Calculated properties

HSE06+D3(BJ) run on Mo3S3Se2Te (space group Cm) finished: atomic volume = 18.5 A^3/atom
DFT (PBEsol) run on L12-ordered Fe3Pt, (111) biaxial strain, ε = -3% finished: lowest zone-center optical phonon frequency (negative if imaginary) = 154.3 cm-1
DFT (PBEsol) run on GaPO2S2 (space group P1) finished: B_0 = 26 GPa
hybrid DFT (HSE06) run on MoF3 (space group R-3c) (remark: not the ground state) finished: net spin moment = 0.75 μB per atom
hybrid DFT (HSE06) run on MgZn2Te3 (space group Cmc21) (remark: without LO-TO splitting) finished: highest optical phonon frequency at Γ = 249 cm-1
DFT (PBEsol) run on cubic antiperovskite K3OBr finished: second-order elastic constant C44 = 10.84 GPa, Voigt-Reuss-Hill Poisson ratio ν_VRH = 0.236, polycrystalline longitudinal elastic wave velocity v_l = 3.986 km/s, polycrystalline shear wave velocity = 2.344 km/s, Debye temperature from elastic wave velocities = 255.6 K
hybrid DFT (HSE06) run on Sc2GeSe (space group P6_3/mmc) finished: density of states within about 0.2 eV of the Fermi energy = 0.123 states/eV per atom
optB88-vdW run on Ca2IrPt3 (space group R-3m) finished: lowest zone-center optical phonon frequency (negative if imaginary) = 59.15 cm-1
DFT (r2SCAN) run on NdGeBi (space group Cmcm) finished: density of states within about 0.2 eV of the Fermi energy = 0.807 states/eV per atom, spin polarization ratio near the Fermi energy = 63.83 %, maximum site-projected spin moment = 3.267 Bohr magnetons
DFT (r2SCAN) run on Hf3SiO8 (space group P-43m) finished: Voigt-Reuss-Hill Poisson ratio ν_VRH = 0.324, polycrystalline longitudinal elastic wave velocity v_l = 6.544 km/s, polycrystalline shear wave velocity = 3.338 km/s, Debye temperature from elastic wave velocities = 511.9 K
DFT (r2SCAN) run on ZnInGaSe3Te (space group P1) finished: electron band mass = 0.16 m_0
DFT (r2SCAN) run on CsRb2InBr4 (space group P2/m) finished: a = 8.499 angstrom, cell parameter along the b axis = 4.921 angstrom, lattice parameter c = 8.537 angstrom, ρ = 3.640 g/cm^3, mean nearest-neighbour (NN) spacing = 3.439 angstrom, cell angle beta (conventional cell) = 109.4 degrees
DFT (r2SCAN) run on KNaSnF6 (space group P312) finished: formation energy per atom = -2.95 eV atom⁻¹
N12 run on LaPtPb3 (space group I4mm) finished: formation energy per atom = -0.30 eV atom⁻¹
DFT (r2SCAN) run on ScAg2Ga (space group P4/mmm) finished: formation energy per atom = -0.18 eV atom⁻¹
DFT (r2SCAN) run on Sc2HfIn (space group P4/mmm) finished: atomic volume = 22.8 A^3/atom
rev-vdW-DF2 run on h-BN (space group P63/mmc), at 8 GPa finished: calculated electronic band gap = 3.99 eV [lab value: BN (hexagonal, P63/mmc) at ambient pressure: band gap 5.97 eV (single crystal)]
DFT (PBEsol) run on Ba6S5Te (space group C2/m), +6.75% shear deformation between [001] and [010] finished: calculated minimum direct energy gap = 1.816 eV
LAK run on Heusler TiPd2In finished: atomic volume = 17.4 A^3/atom
HSE06+D3(BJ) run on NaTaOCl4 (space group C2), -2.4% biaxial (100) strain at constant perpendicular cell length finished: calculated electronic band gap = 4.02 eV
SCAN run on TaAu (space group P4/nmm) finished: density of states within about 0.2 eV of the Fermi energy = 0.974 states/eV per atom, Fermi-surface average of v_F = 3.015 10⁵ m/s
DFT (LDA) run on TaNb (space group Fd-3m) finished: calculated electronic band gap = 0.00 eV
DFT (r2SCAN) run on Zr2V3Cr (space group R-3m) finished: a = 5.345 angstrom, lattice parameter c = 11.71 angstrom, ρ = 6.659 g/cm^3, mean nearest-neighbour (NN) spacing = 2.615 angstrom
DFT (r2SCAN) run on Sc2HfTe4 (space group Cmmm), (001) biaxial strain, ε = +1% finished: largest Te–ligand distance in the first coordination shell = 2.961 angstrom, ε_zz (z normal to the (001) plane) = -0.499 %
DFT (r2SCAN) run on Mg3Rh2Ir (space group Cmmm) finished: formation energy per atom = -0.41 eV atom⁻¹
r2SCAN+rVV10 run on ilmenite ZnSnO3, +1.2% axial strain in the [0001] direction finished: atomic volume = 11.4 A^3/atom
DFT (PBEsol) run on HfNb4 (space group R-3m) finished: lowest zone-center optical phonon frequency (negative if imaginary) = 106.6 cm-1
hybrid DFT (HSE06) run on ScNiAl (space group P-62m) finished: density of states within about 0.2 eV of the Fermi energy = 0.599 states/eV per atom
DFT (r2SCAN) run on LiS2 (space group P2_1/c) (remark: without LO-TO splitting) finished: highest optical phonon frequency at Γ = 602 cm-1
HISS run on NbAl (space group Cm) finished: calculated electronic band gap = 0.00 eV
SevenNet-l3i5 (machine-learned potential) run on MgCN2 (space group P6_3/mmc), -1.2% axial strain in the [1-100] direction finished: atomic volume = 11.1 A^3/atom
DFT (r2SCAN) run on Co2AgAl (space group P3m1), -1% uniaxial strain along [1-100] finished: a = 2.694 angstrom, lattice parameter c = 8.451 angstrom, ρ = 7.844 g/cm^3, mean nearest-neighbour (NN) spacing = 2.513 angstrom, shortest Ag–X distance (X in the first shell) = 2.694 angstrom, largest Ag–ligand distance in the first coordination shell = 2.804 angstrom